First-principles data

When Ba3In2(PO4)4 in P21/c, #14 is calculated with DFT-r2SCAN, the electrons per atom (filled shells, P 3p) is 1.1, the band centre from the valence band top (filled shells, P 3p) is -4.63 eV, the electrons per atom (filled shells, O 2p) is 5.1 and the band centre from the valence band top (filled shells, O 2p) is -2.40 eV.
We ran DFT-r2SCAN on Ca3Zn2Ge3 in Cmcm, #63 and found that its electrons per atom (filled shells, Zn 3d) is 10, its band centre from the Fermi level (filled shells, Zn 3d) is -7.97 eV, its electrons per atom (filled shells, Ge 4s) is 1.7, its band centre from the Fermi level (filled shells, Ge 4s) is -8.85 eV, its electrons per atom (filled shells, Ge 4p) is 4.0 and its band centre from the Fermi level (filled shells, Ge 4p) is -2.78 eV.